crystal  system  theory  remark  ¹⁷O quadrupolar coupling constant C_Q [MHz]  quadrupole asymmetry parameter η
InGaZnO4 in the amorphous state  O atom (bonded to 2 Ga and 2 Zn; 2.43 Å from the defect) at interstitial H (charge -1; as H on metal; nearest metals Zn at 1.7 Å, Ga at 1.8 Å, Zn at 2.7 Å, Ga at 2.9 Å and Zn at 3.0 Å)  r2SCAN  such values missed their lab check; a learned potential made the glass; usually not the lowest form at this charge  -3.63  0.81